Simulation summary

PbFI on SnS2
functional: HSE06 with r2SCAN's spin-orbit shift
theoretical band gap of SnS2: 2.46 eV
theoretical band gap of PbFI: 2.77 eV

cubic ThP(100) deposited on cubic GaSb(110)
functional: r2SCAN+rVV10 with HSE06 band edges
remark: this method failed a lab check: a barrier's change between two metals on one substrate
electron barrier height: 0.506 eV
hole barrier height: 0.109 eV

cubic YN(100) deposited on orthorhombic ScAlN2(010) [wurtzite (10-10)]
functional: r2SCAN+rVV10 with HSE06 band edges
valence band offset ΔE_v (positive if lower in ScAlN2): 0.530 eV
conduction band offset ΔE_c (positive if lower in ScAlN2): -2.62 eV

technetium in copper
functional: r2SCAN
change in stacking fault energy per unit solute concentration: 0.608 mJ/m² per at.%
solute-free stacking fault energy: 51.1 mJ/m²
lattice volume expansion per solute atom: 4.33 Å3

cubic CaF2(111) deposited on rhombohedral GeTe(11-20)
functional: r2SCAN+rVV10 with HSE06 band edges
valence band offset ΔE_v (positive if lower in GeTe): -5.50 eV
conduction band offset ΔE_c (positive if lower in GeTe): 3.29 eV

tetragonal RuO2(110)/cubic NaCl(100) stack
functional: r2SCAN+rVV10
shortest interatomic distance across the interface: 2.34 angstrom
potential step due to the interface dipole: 1.01 eV

rhombohedral LiNbO3(11-20)/tetragonal GeO2(100) stack
functional: r2SCAN+rVV10
work of separation: 2.38 J/m2
shortest interatomic distance across the interface: 1.86 angstrom
potential step due to the interface dipole: -2.19 eV

cubic Li2Te(111)/trigonal Sm2O2Se(01-11) stack
functional: r2SCAN+rVV10
work of separation: 0.516 J/m2
shortest interatomic distance across the interface: 1.94 angstrom
potential step due to the interface dipole: -0.156 eV

TaYO4 deposited on 4H-SiC
functional: r2SCAN with hybrid band edges
remark: a learned potential made the glass; this method failed a lab check: barrier for electrons
CBO (TaYO4 relative to 4H-SiC): 0.308 eV

cubic YH2(111)/cubic CaF2(111) stack, coincidence cell 2
functional: r2SCAN+rVV10
remark: this method failed a lab check: work of separation
work of separation: 0.533 J/m2

hexagonal WC(10-10)/monoclinic TaAs2(20-1) stack, coincidence cell 2
functional: r2SCAN+rVV10
work of separation: 2.65 J/m2
shortest interatomic distance across the interface: 1.92 angstrom
ΔΦ (WC relative to TaAs2): 0.478 eV

tetragonal MgF2(110)/orthorhombic MgTe2O5(110) stack
functional: r2SCAN+rVV10
work of separation: 0.706 J/m2
shortest interatomic distance across the interface: 1.99 angstrom
potential step due to the interface dipole: 0.0858 eV

YGa2 [P6/mmm, hexagonal], partner: Al(001)
functional: r2SCAN+rVV10
work of adhesion to Al(001) (r2SCAN+rVV10): 2.03 J/m2

cubic V3Sn(111) deposited on cubic C(111), coincidence cell 3
functional: r2SCAN+rVV10 with HSE06 band edges
remark: this method failed a lab check: a barrier's change between two metals on one substrate
electron barrier height: 3.80 eV
hole barrier height: 1.50 eV

trigonal SrMg2As2(10-11) deposited on tetragonal K2PdCl4(201)
functional: r2SCAN+rVV10 with HSE06 band edges
valence band offset ΔE_v (positive if lower in K2PdCl4): 2.49 eV
conduction band offset ΔE_c (positive if lower in K2PdCl4): 1.30 eV

HfZrSi [Fmmm, orthorhombic]
functional: r2SCAN
magnetic moment: 0.00 μB/atom